trigonal Bi2SrO6 (P-31m, trigonal) (temperature: 300) was studied in Boltzmann equation in PET-MAD, on a structure that the potential relaxed and DFT didn't, where its average κ_L at 300 K (MLIP, BTE) equals 6.38 W/(m·K), its maximum directional lattice thermal conductivity κ_lat at T = 300 K (BTE with MLIP force constants) equals 7.61 W/(m·K), its lowest directional lattice thermal conductivity at 300 K from the Boltzmann transport equation with a machine-learning interatomic potential equals 3.92 W/(m·K), its ratio of largest to smallest principal lattice thermal conductivity at 300 K from the phonon Boltzmann equation with a machine-learnt potential equals 1.94, its Tr(κ_L)/3 of the isotope-pure crystal at 300 K from the phonon Boltzmann equation with an ML interatomic potential equals 6.39 W/(m·K) and its MLIP-predicted mean relative line width of the phonon modes at 300 K from the Peierls-Boltzmann equation equals 1.22 %.
orthorhombic yttrium chromite (temperature: 300) was studied in Boltzmann equation in PET-OMat, on a structure that the potential relaxed and DFT didn't (remark: without scattering by spins), where its average κ_L at 300 K (MLIP, BTE) equals 7.09 W/(m·K), its maximum directional lattice thermal conductivity κ_lat at T = 300 K (BTE with MLIP force constants) equals 7.39 W/(m·K), its lowest directional lattice thermal conductivity at 300 K from the Boltzmann transport equation with a machine-learning interatomic potential equals 6.93 W/(m·K), its ratio of largest to smallest principal lattice thermal conductivity at 300 K from the phonon Boltzmann equation with a machine-learnt potential equals 1.07, its Tr(κ_L)/3 of the isotope-pure crystal at 300 K from the phonon Boltzmann equation with an ML interatomic potential equals 7.11 W/(m·K) and its aa component of the lattice thermal conductivity tensor at 300 K (phonon Boltzmann equation, ML interatomic potential) equals 6.93 W/(m·K).
tetragonal Zn4CsP3 (P4/mmm, tetragonal) (temperature: 300) was studied in Boltzmann equation in PET-MAD, on a structure that the potential relaxed and DFT didn't, where its average κ_L at 300 K (MLIP, BTE) equals 1.61 W/(m·K), its maximum directional lattice thermal conductivity κ_lat at T = 300 K (BTE with MLIP force constants) equals 2.01 W/(m·K), its lowest directional lattice thermal conductivity at 300 K from the Boltzmann transport equation with a machine-learning interatomic potential equals 0.80 W/(m·K), its ratio of largest to smallest principal lattice thermal conductivity at 300 K from the phonon Boltzmann equation with a machine-learnt potential equals 2.52, its Tr(κ_L)/3 of the isotope-pure crystal at 300 K from the phonon Boltzmann equation with an ML interatomic potential equals 1.62 W/(m·K) and its MLIP-predicted mean relative line width of the phonon modes at 300 K from the Peierls-Boltzmann equation equals 5.77 %.